Calculated properties

## TbCrO3 (Pnma)
HSE06 results
atomic volume: 10.9 Å^3/atom

## magnesium molybdenum oxide MgMo2O7 (P21/c)
r2SCAN results
magnetization M: 0.00 μ_B/atom